DFT results

Y₂O₃ (Pbca, #61) (on the lattice of In2O3) was studied in r2SCAN, where its lowest Γ-point phonon frequency excluding acoustic modes (imaginary reported as negative) equals 53.04 cm-1, its average ε_∞ equals 4.058 and its direction-averaged n(0) equals 2.014. As measured, unstrained Y2O3 (Ia-3) has an electronic permittivity of 3.7 (from n squared) and a refractive index of 1.92 (average index). Within HSE06, Lu₃PtAu₂ (P4/mmm, #123) is found to have a lowest Γ-point phonon frequency excluding acoustic modes (imaginary reported as negative) of 48.84 cm-1. Sr2LiO2I (R-3m) was studied in SevenNet-l3i5 (machine-learned potential), where its lowest Γ-point phonon frequency excluding acoustic modes (imaginary reported as negative) equals 48.28 cm-1. MoCu3Se4 (P-43m) was studied in LDA, where its lowest Γ-point phonon frequency excluding acoustic modes (imaginary reported as negative) equals 64.22 cm-1. Within PET-OMat-S (machine-learned potential), Lu3Co2Zn (P4/mmm) is found to have a lowest Γ-point phonon frequency excluding acoustic modes (imaginary reported as negative) of 56.29 cm-1. Within MACE-MPA-0 (machine-learned potential), FeGaZn (Pmmm) is found to have a lowest Γ-point phonon frequency excluding acoustic modes (imaginary reported as negative) of 121.6 cm-1. CoAgSn₆ (R3̄, #148) was studied in PET-OMat-S (machine-learned potential), where its lowest Γ-point phonon frequency excluding acoustic modes (imaginary reported as negative) equals 34.44 cm-1. Within SevenNet-0 (machine-learned potential), Y4GeSe3 (P2/c) is found to have a lowest Γ-point phonon frequency excluding acoustic modes (imaginary reported as negative) of 34.81 cm-1.